With PBE+D3, we obtain for Cd₃S₃SeZn (space group Amm2, #38) a volume per atom of 24.8 Å³ per atom.
Calculations on Co substituting for Ni (site 2 of 3) in Mn3PtNi8 (space group P4/mmm) (12.5% Co) with vdW-DF2 yield a density of states within about 0.4 eV of the Fermi energy of 1.023 states/eV per atom, a spin polarization around the Fermi energy of -10.45 %, a net spin magnetization integrated over the cell of 15.69 μB and a maximum local spin moment of 3.329 μB.
With DFT-PBE, we obtain for LaLuO₃(112̄0) (space group P3m1, #156) (5.6 Å thick film) an average nearest-neighbour interatomic distance of 2.171 Å, a slab thickness between the outermost nuclei of 4.603 Å and a shortest interatomic distance of 1.994 Å.
Calculations on Au₂La(101̄1) (space group P6/mmm, #191) (10.8 Å thick film) with DFT (r2SCAN) yield an average nearest-neighbour interatomic distance of 2.877 Å, a slab thickness between the outermost nuclei of 8.732 Å and a shortest interatomic distance of 2.748 Å.
Calculations on Cd₃S₂Se₂Zn(0 1 0) (space group Cm, #8) (8.4 Å thick film) with DFT-PBE yield an average nearest-neighbour interatomic distance of 2.453 Å, a slab thickness between the outermost nuclei of 6.887 Å and a shortest interatomic distance of 2.306 Å.
With revTPSS, we obtain for AsCa₃O₈P (space group R3m, #160) an average electron effective mass of 0.48 m_e.
Calculations on bcc Ta(1 1 0) (11.6 Å thick film) with DFT-PBEsol yield a density of states within about 0.2 eV of the Fermi energy of 1.348 states/eV per atom.
With DFT-PBEsol, we obtain for a neutral Ti vacancy (site 2 of 3) in Ti4Ge3Si5 (space group C2) (36-atom cell) a density of states within about 0.4 eV of the Fermi energy of 0.416 states/eV per atom.